## gas-phase reaction Te(OH) → Te + OH
r2SCAN-D4//PBE0-D3(BJ) results
remark: not checked against measurements; spin-orbit coupling is treated only roughly
bond dissociation enthalpy at 298 K: 249.5 kJ/mol

## gas-phase reaction PBr2 → PBr + Br
r2SCAN-D4//PBE0-D3(BJ) results
bond dissociation enthalpy at 298 K: 268.9 kJ/mol

## gas-phase reaction MoCl5(OH) → MoCl5 + OH
ωB97M-V//PBE0-D3(BJ) results
remark: not checked against measurements
bond dissociation enthalpy at 298 K: 168.6 kJ/mol
Gibbs energy of reaction at 298 K and 1 bar: 124 kJ/mol
Gibbs energy of reaction at 500 K and 1 bar: 93 kJ/mol
Gibbs energy of reaction at 700 K and 1 bar: 63 kJ/mol

## gas-phase reaction MnCp(CO)2(py) → MnCp(CO)(py) + CO, py: pyridine
CCSD(T)//PBE0-D3(BJ) results
remark: a ground state's spin is unsure
bond dissociation enthalpy at 298 K: 183.0 kJ/mol

## gas-phase reaction TiCl3(NHtBu) → TiCl3 + NHtBu
PBE0-D3(BJ) results
remark: not checked against measurements
bond dissociation enthalpy at 298 K: 313.4 kJ/mol
reaction entropy at 298 K and 1 bar: 184 J/(mol K)

## the gas-phase reaction TiF4(NHMe2) → TiF4 + HNMe2
CCSD(T)//PBE0-D3(BJ) results
remark: not checked against measurements
bond dissociation enthalpy at 298 K: 102.7 kJ/mol

## gas-phase reaction RuCpH(CO)2 → RuCpH(CO) + CO
ωB97M-V//PBE0-D3(BJ) results
remark: this method missed its lab check
bond dissociation enthalpy at 298 K: 227.3 kJ/mol
Gibbs energy of reaction at 298 K and 1 bar: 178 kJ/mol
Gibbs energy of reaction at 500 K and 1 bar: 145 kJ/mol
Gibbs energy of reaction at 700 K and 1 bar: 111 kJ/mol

## gas-phase reaction GeCl3(NEt2) → GeCl2(NEt2) + Cl
CCSD(T)//PBE0-D3(BJ) results
bond dissociation enthalpy at 298 K: 370.4 kJ/mol

## gas-phase reaction Rh(MeCp)(cod) → Rh(cod) + MeCp, cod: 1,5-cyclooctadiene
CCSD(T)//PBE0-D3(BJ) results
remark: not checked against measurements
bond dissociation enthalpy at 298 K: 413.6 kJ/mol

## gas-phase reaction AlCl2(SH) → AlCl2 + SH
PBE0-D3(BJ) results
remark: not checked against measurements
bond dissociation enthalpy at 298 K: 379.6 kJ/mol
reaction entropy at 298 K and 1 bar: 147 J/(mol K)

## gas-phase reaction SnEt → Sn + Et
r2SCAN-D4//PBE0-D3(BJ) results
remark: spin-orbit coupling is treated only roughly
bond dissociation enthalpy at 298 K: 158.8 kJ/mol

## gas-phase reaction NBr3 → NBr2 + Br
ωB97M(2)//PBE0-D3(BJ) results
remark: not checked against measurements
bond dissociation enthalpy at 298 K: 119.7 kJ/mol

## gas-phase reaction AlMeCl2(NH3) → AlMeCl2 + NH3
ωB97M(2)//PBE0-D3(BJ) results
remark: this method missed its lab check
bond dissociation enthalpy at 298 K: 132.0 kJ/mol

## the gas-phase reaction InMe2(NHEt) → InMe2 + NHEt
ωB97M(2)//PBE0-D3(BJ) results
remark: not checked against measurements
bond dissociation enthalpy at 298 K: 297.6 kJ/mol

## gas-phase reaction TiH4 → TiH3 + H
ωB97M(2)//PBE0-D3(BJ) results
remark: not checked against measurements
bond dissociation enthalpy at 298 K: 223.3 kJ/mol

## gas-phase reaction MgCp(NCO) → MgCp + NCO
ωB97M-V//PBE0-D3(BJ) results
remark: not checked against measurements
bond dissociation enthalpy at 298 K: 478.1 kJ/mol
Gibbs energy of reaction at 298 K and 1 bar: 431 kJ/mol
Gibbs energy of reaction at 500 K and 1 bar: 398 kJ/mol
Gibbs energy of reaction at 700 K and 1 bar: 364 kJ/mol

## gas-phase reaction AuF → Au + F
ωB97M(2)//PBE0-D3(BJ) results
remark: not checked against measurements
bond dissociation enthalpy at 298 K: 294.4 kJ/mol

## the gas-phase reaction B(NH2)(NMe2)2 → B(NMe2)2 + NH2
PBE0-D3(BJ) results
remark: not checked against measurements
bond dissociation enthalpy at 298 K: 499.0 kJ/mol
reaction entropy at 298 K and 1 bar: 172 J/(mol K)

## the gas-phase reaction ReO3(NH2) → ReO3 + NH2
PBE0-D3(BJ) results
remark: not checked against measurements
bond dissociation enthalpy at 298 K: 385.0 kJ/mol
reaction entropy at 298 K and 1 bar: 155 J/(mol K)

## the gas-phase reaction Sc(nacnac)3 → Sc(nacnac)2 + nacnac, nacnac: N,N'-dimethyl-2,4-pentanediiminato
r2SCAN-D4//PBE0-D3(BJ) results
remark: not checked against measurements; the functionals disagree widely
bond dissociation enthalpy at 298 K: 367.6 kJ/mol

## gas-phase reaction Hf(CF3)(NMe2)3 → Hf(CF3)(NMe2)2 + NMe2
CCSD(T)//PBE0-D3(BJ) results
remark: not checked against measurements; a species has a lower, rearranged form
bond dissociation enthalpy at 298 K: 425.8 kJ/mol

## the gas-phase reaction NF2Cl → NF2 + Cl
r2SCAN-D4//PBE0-D3(BJ) results
remark: not checked against measurements
bond dissociation enthalpy at 298 K: 144.3 kJ/mol

## gas-phase reaction WOF4(NH3) → WOF4 + NH3
PBE0-D3(BJ) results
remark: this method missed its lab check
bond dissociation enthalpy at 298 K: 100.3 kJ/mol
reaction entropy at 298 K and 1 bar: 143 J/(mol K)

## gas-phase reaction WI2 → WI + I
PBE0-D3(BJ) results
bond dissociation enthalpy at 298 K: 302.3 kJ/mol
reaction entropy at 298 K and 1 bar: 111 J/(mol K)